crystal  space group  theory  result
YbMnF6  P-1  r2SCAN+U  effective mass of holes at 7° to the ac-plane normal 1.4 m_e; effective mass of holes at an angle of 16° to [10−1] 4.6 m_e; effective mass of holes at an angle of 20° to [101] 6.2 m_e
Ta3NbV4O20  Pm  r2SCAN  effective mass of holes in the b direction 1.2 m_e; effective hole mass along a direction tilted 2° from the normal to the b–c plane 5.3 m_e; m_h at 2° to [001] 25 m_e
TlZnP3O9  Pbcm  r2SCAN  hole effective mass along a 5.8 m_e; effective mass of holes in the b direction 6.1 m_e; hole effective mass along the c axis 8.1 m_e
Sr4Rh2TiO9  P321  r2SCAN  effective hole mass parallel to the ab plane 33 m_e; hole effective mass along the c axis 1.5 m_e
CaMgZn2O4  I-42m  r2SCAN  effective hole mass parallel to the ab plane 2.6 m_e; hole effective mass along the c axis 1.9 m_e
K2PbHgO4  P2/m  r2SCAN  effective mass of holes in the b direction 0.80 m_e; effective mass of holes at an angle of 11° to [101] 3.2 m_e; effective mass of holes at an angle of 8° to [10−1] 12 m_e
PbSnCl4  P21/c  r2SCAN+rVV10  effective mass of holes in the b direction 0.55 m_e; effective mass of holes at an angle of 3° to [101] 0.57 m_e; effective mass of holes at an angle of 3° to [10−1] 1.1 m_e
FeTe  Cmme  r2SCAN+rVV10  effective mass of holes in the b direction 0.75 m_e; hole effective mass along a 1.2 m_e; hole effective mass along the c axis 24 m_e
CoSn2V3(PO4)6  P1  r2SCAN+U  effective mass of holes at an angle of 7° to [10−1] 4.8 m_e; effective mass of holes at 10° to the ac-plane normal 18 m_e
ZnC4N2H4I2  P2_1/m  r2SCAN+rVV10  effective hole mass along a direction tilted 19° from the normal to the a–b plane 1.0 m_e; hole effective mass m_h* at 19° from [100] 4.0 m_e
BaCeN2  P63/mmc  r2SCAN  effective hole mass parallel to the ab plane 0.98 m_e; hole effective mass along the c axis 0.92 m_e
C15H19NO  P-1  r2SCAN+rVV10  hole effective mass m_h* at 2° from [100] 2.4 m_e; effective mass of holes at an angle of 9° to [01−1] 20 m_e; effective mass of holes at 26° to the ac-plane normal 31 m_e
Ag8TiS6  Pna2_1  r2SCAN  effective mass of holes in the b direction 2.9 m_e; hole effective mass along the c axis 3.1 m_e; hole effective mass along a 5.4 m_e
BaSbS2F  P4/nmm  r2SCAN  effective hole mass parallel to the ab plane 0.096 m_e; hole effective mass along the c axis 21 m_e
K2NaAlBi2  Ibam  r2SCAN+rVV10  hole effective mass along the c axis 0.83 m_e; hole effective mass along a 1.5 m_e; effective mass of holes in the b direction 13 m_e
Na2LiMnBr6  P1  r2SCAN+U+rVV10  effective mass of holes at an angle of 16° to [01−1] 1.1 m_e; m_h at 20° to [001] 4.2 m_e; effective hole mass along a direction tilted 13° from the normal to the b–c plane 9.3 m_e
Ca3InAs3  Pnma  r2SCAN+rVV10  effective mass of holes in the b direction 0.41 m_e; hole effective mass along the c axis 0.46 m_e; hole effective mass along a 0.80 m_e
Cs3Bi2Cl9  P-3m1  r2SCAN+rVV10  effective hole mass parallel to the ab plane 2.9 m_e; hole effective mass along the c axis 0.66 m_e
C12H7Cl2NO6  Pc  r2SCAN+rVV10  effective mass of holes in the b direction 1.5 m_e; hole effective mass along the c axis 2.2 m_e
Li3YSc2Se6  C2/m  r2SCAN  effective hole mass along a direction tilted 8° from the normal to the a–b plane 0.74 m_e; effective mass of holes in the b direction 0.80 m_e; hole effective mass m_h* at 8° from [100] 0.84 m_e
Ba3TeO4Cl2  Amm2  r2SCAN  hole effective mass along a 3.4 m_e; effective mass of holes in the b direction 3.6 m_e; hole effective mass along the c axis 17 m_e
Bi2FeTiO6  Pm  r2SCAN+U  effective mass of holes at an angle of 6° to [101] 16 m_e; effective mass of holes in the b direction 20 m_e; effective mass of holes at an angle of 12° to [10−1] 32 m_e
Sr3Fe2MoO9  P-3m1  r2SCAN+U  effective hole mass parallel to the ab plane 1.0 m_e; hole effective mass along the c axis 1.4 m_e
Mg2IBr3  P-3m1  r2SCAN+rVV10  effective hole mass parallel to the ab plane 1.8 m_e; hole effective mass along the c axis 4.2 m_e